Computed values

Task: estimate the transition-state theory on r2SCAN+rVV10 result for the reaction O-H* + HfCl4 → O-HfCl3* + HCl at a full inhibitor layer of acetylacetone (enol) (bound by Hacac + OH* → C5H7O2* + H2O; 2.5 per nm²) on disordered RuO2/Ru(0001) with 3.8 OH nm⁻², a stand-in for ruthenium's native oxide (supercell area 1.57 nm², p_gas = 10 Pa) (remark: not checked against measurements; from a constrained structure, not a true saddle; one patch of a glass that a learned potential made; the true top may be higher; with estimated vibrations).
Answer: log10 of the net rate per site in s⁻¹ at 150 °C, for this reaction in the absence of competing ones 4.0, log10 of the net rate per site in s⁻¹ at 250 °C, for this reaction in the absence of competing ones 4.1 and log10 of the net rate per site in s⁻¹ at 350 °C, for this reaction in the absence of competing ones 4.1